r2SCAN+rVV10 gives VSe₅ (space group P1̄, triclinic) a formation enthalpy of -0.3 eV per atom.
DFT-r2SCAN gives GdRhTe (space group F4̄3m, cubic) a modulus of rigidity (G) of 46 GPa and a modulus of elasticity in tension of 120 GPa.